Computed values

PET-OMat-S (machine-learned potential) run on Li2AgSn (F-43m) finished: heat of formation = -0.39 eV atom⁻¹